Task: estimate the r²SCAN result for Sc3SbSe2 [C2/c].
Answer: superconducting gap variation over the Fermi surface (r2SCAN) 56 %, clean-limit coherence length (r2SCAN) 507 nm, r2SCAN London penetration depth λL in the clean limit 61 nm, electron–phonon coupling constant times mean square phonon energy in r2SCAN 150 meV² and logarithmic moment ω_log of the Eliashberg spectral function at the r2SCAN level 15.8 meV

Q: What does r²SCAN give for face-centered cubic Pt?
A: The superconducting gap variation over the Fermi surface (r2SCAN) is 66 %, the clean-limit coherence length (r2SCAN) is 240 nm, the r2SCAN London penetration depth λL in the clean limit is 28 nm, the λep⟨(ħω)²⟩ is 82.2 meV² and the logarithmic moment ω_log of the Eliashberg spectral function at the r2SCAN level is 9.6 meV.

Q: What does r²SCAN give for Ti4TaN4 [I4/m]?
A: The superconducting gap variation over the Fermi surface (r2SCAN) is 60 %, the clean-limit coherence length (r2SCAN) is 151 nm, the r2SCAN London penetration depth λL in the clean limit is 70 nm, the electron–phonon coupling constant times mean square phonon energy in r2SCAN is 951 meV² and the logarithmic moment ω_log of the Eliashberg spectral function at the r2SCAN level is 33.1 meV.

Task: estimate the r²SCAN result for Pr2Ni2In [P4/mbm].
Answer: superconducting gap variation over the Fermi surface (r2SCAN) 36 %, clean-limit coherence length (r2SCAN) 377 nm, r2SCAN London penetration depth λL in the clean limit 67 nm, electron–phonon coupling constant times mean square phonon energy in r2SCAN 73 meV² and logarithmic moment ω_log of the Eliashberg spectral function at the r2SCAN level 10.3 meV